ordered Ge0.9375Si0.0625 (No. 6), neutral vacant Ge site (site 15 of 15), Si-rich environment, 32 atoms per supercell by LDA (remark: doubtful: it includes the strain energy of another functional's geometry) => formation energy 2.28 eV
InGa5P6 (P1), neutral P vacancy (site 3 of 6), 24-atom cell, from the pure elements by SevenNet-l3i5+D3(BJ) (machine-learned potential) => formation energy 2.81 eV
2H-molybdenum(IV) selenide, neutral vacant Mo site, Mo-rich environment, 24 atoms per supercell by LDA (remark: doubtful: it includes the strain energy of another functional's geometry) => formation energy 5.49 eV
HfZrTi2O8 (Pm), neutral H interstitial, 24-atom cell, from the pure elements by MACE-MPA-0 (machine-learned potential) => formation energy -0.13 eV
In3NAsSb (No. 156), neutral N self-interstitial, 24 atoms per supercell, pure elements as reference by PBE => formation energy 0.69 eV
BN (Cmc21), neutral N vacancy, under +1% of biaxial strain in the (11-20) plane, 32-atom cell, N-rich by PBEsol => formation energy 8.07 eV
CuZnO2 (No. 156), neutral vacant O site (site 1 of 6), 48 atoms per supercell, pure elements as reference by PBEsol => formation energy 1.67 eV
Si7C (No. 115), neutral Si on the C site, C-rich environment, 32 atoms per supercell by PET-OMAD-S (machine-learned potential) => formation energy -1.53 eV
CsAlO2 (Fd-3m), neutral Al interstitial, 32-atom cell, from the pure elements by PW91 (remark: doubtful: it includes the strain energy of another functional's geometry) => formation energy 5.95 eV
Ga3Al3NP5 (No. 8), neutral P on the Ga site (next to 2 N and 2 P), 36 atoms per supercell, pure elements as reference by PBE => formation energy 1.53 eV
ordered Mg0.75Zn0.25O (No. 221), neutral vacant Mg site, 32 atoms per supercell, pure elements as reference by MACE-MPA-0+D3(BJ) (machine-learned potential) => formation energy 6.65 eV
VCoSi (I-4m2), neutral V vacancy, under -1% of biaxial strain in the (001) plane (on the ordered crystal's own axes), 24-atom cell, from the pure elements by PBEsol => formation energy 4.15 eV
ordered Mg0.5Zn0.5O (No. 160), neutral vacant Zn site, 28 atoms per supercell, pure elements as reference by PBEsol+D3(BJ) => formation energy 6.61 eV
BiSb3Te6 (Cm), neutral Te vacancy (site 5 of 6), 30-atom cell, from the pure elements by LDA (remark: doubtful: it includes the strain energy of another functional's geometry) => formation energy 1.60 eV
Fe3Ag (No. 221), neutral Fe on the Ag site, Fe-rich environment, 32 atoms per supercell by MACE-MPA-0 (machine-learned potential) => formation energy 0.70 eV
ordered In0.5Ga0.5N (No. 156), neutral In on the Ga site (site 1 of 4), 48 atoms per supercell, pure elements as reference by PBE+D3(BJ) (remark: doubtful: it includes the strain energy of another functional's geometry) => formation energy 1.12 eV
WSSe (No. 164), neutral Se on the S site, 24 atoms per supercell, pure elements as reference by PBE+D3(BJ) => formation energy 0.56 eV
PtSe2 (platinum(IV) selenide), neutral vacant Se site in a sheet, Se-rich environment, 36 atoms per supercell by PBE => formation energy 1.89 eV
Ta3Ni2Si (No. 227), neutral Ta on the Ni site, 24 atoms per supercell, pure elements as reference by PBEsol => formation energy 1.94 eV
W4Mo2Ir3Ag3 (Pm), neutral Mo vacancy (next to 4 Ag, 4 Ir, 1 Mo and 3 W), 24-atom cell, from the pure elements by PET-OMat-S (machine-learned potential) => formation energy 1.71 eV
Li2Si2O5 (LS2) (No. 37), neutral Si self-interstitial, 36 atoms per supercell, pure elements as reference by PBEsol => formation energy 4.70 eV
ordered In0.2Ga0.4Al0.4As (No. 8), neutral vacant Ga site (site 2 of 2), 30 atoms per supercell, pure elements as reference by PBEsol+D3(BJ) (remark: doubtful: it includes the strain energy of another functional's geometry) => formation energy 3.30 eV
ordered MoS0.5Se1.5 (No. 156), neutral vacant Mo site (next to 6 Se), 24 atoms per supercell, pure elements as reference by PBE+D3(BJ) => formation energy 5.19 eV
CdO (Fm-3m), neutral Cu interstitial, 32-atom cell, Cd-rich by PET-OMat-S (machine-learned potential) => formation energy 2.66 eV
ordered Cs0.5K0.5Ag2Cl2I0.5Br0.5 (No. 6), neutral O interstitial, 24 atoms per supercell, pure elements as reference by PBEsol => formation energy 0.81 eV
WMoB4 (P-3m1), neutral B vacancy (site 3 of 4), 48-atom cell, from the pure elements by PBEsol => formation energy 2.83 eV
CuPt-ordered InGaSb2 (R3m), neutral Ga vacancy, 28-atom cell, from the pure elements by PET-OMat-S (machine-learned potential) => formation energy 1.91 eV
CdHgTe2 (R3m), neutral Hg-on-Te antisite (next to 3 Cd and 1 Hg), 28-atom cell, from the pure elements by PBE => formation energy 1.77 eV
beta-trisilicon tetranitride (No. 176), neutral vacant N site (site 1 of 2), Si-rich environment, 42 atoms per supercell by PBE+D3 (remark: doubtful: it includes the strain energy of another functional's geometry) => formation energy 3.78 eV
Pb7S2Te5 (No. 12), neutral Li interstitial, 42 atoms per supercell, pure elements as reference by MACE-MPA-0 (machine-learned potential) => formation energy -0.71 eV
CuAu-ordered In0.5Al0.5As (No. 115), neutral As on the Al site, referenced to the elemental phases, 32 atoms per supercell, biaxial ε_∥ = +2% in (001) by SevenNet-l3i5+D3(BJ) (machine-learned potential) => formation energy 1.57 eV
ordered Hf0.5Ti0.5Si2 (No. 38), neutral vacant Ti site, 30 atoms per supercell, pure elements as reference by PBEsol => formation energy 2.86 eV